Calculations on the hexagonal Mg3RhCu2In3(10-10) surface (P-62m, no. 189) (13.1 Å film) with HSE06 (remark: doubtful: it includes the strain energy of another functional's geometry) yield a surface energy of 0.9 J/m2.

With r2SCAN, we obtain for the orthorhombic Cd2SnO4(110) surface (Pbam, no. 55) (9.7 Å film) a surface energy of 1.3 J/m2.

With r2SCAN, we obtain for the rhombohedral Mg2BiN(11-20) surface (R-3m, no. 166) (6.6 Å film) a surface energy of 1.2 J/m2.

With r2SCAN, we obtain for the orthorhombic Fe2C(010) surface (Pbcm, no. 57) (4.9 Å film) a surface energy of 2.8 J/m2.

Calculations on the (110) surface of WMoGe4 (P4/mmm) (4.7 Å film) with PET-OMAD-S (machine-learned potential) yield a surface energy of 1.7 J/m2.

With r2SCAN, we obtain for the monoclinic HgTl2SnI4(010) surface (C2/m, no. 12) (7.0 Å film) a surface energy of 0.2 J/m2.

With HSEsol+SOC, we obtain for the (100) surface of Ga2BAs2Sb (Imm2) (7.8 Å film) (remark: doubtful: it includes the strain energy of another functional's geometry) a surface energy of 0.8 J/m2.

Calculations on the trigonal NaMgCuF6(11-20) surface (P312, no. 149) (5.1 Å film) with r2SCAN (remark: doubtful: the run may have ended in a false, metastable or unconverged electronic or spin state) yield a surface energy of 0.8 J/m2.

Calculations on the rhombohedral Fe8Al3(10-11) surface (R-3m, no. 166) (10.3 Å film) with EAM (force field) yield a surface energy of 1.7 J/m2.

Calculations on the cubic MnRhTe(110) surface (F-43m, no. 216) (8.6 Å film) with WC (remark: doubtful: it includes the strain energy of another functional's geometry) yield a surface energy of 1.1 J/m2.

Calculations on the (100) surface of LaPd6Te2 (I4mm) (8.2 Å film) with r2SCAN yield a surface energy of 0.9 J/m2.

Calculations on the trigonal MgGeSb2(11-20) surface (P3m1, no. 156) (4.4 Å film) with r2SCAN yield a surface energy of 0.3 J/m2.

With SevenNet-l3i5 (machine-learned potential), we obtain for the tetragonal VCoPtPd(100) surface (I-4m2, no. 119) (3.7 Å film) a surface energy of 1.8 J/m2.

Calculations on the tetragonal NiAl2(100) surface (I4/mmm, no. 139) (8.0 Å film) with r2SCAN yield a surface energy of 1.7 J/m2.

Calculations on the trigonal Hf3TiBi2P2(11-20) surface (P3m1, no. 156) (9.4 Å film) with r2SCAN yield a surface energy of 1.5 J/m2.

With HSE03, we obtain for the trigonal Mg3Pd4Al2(0001) surface (P-3m1, no. 164) (8.4 Å film) (remark: doubtful: it includes the strain energy of another functional's geometry) a surface energy of 0.9 J/m2.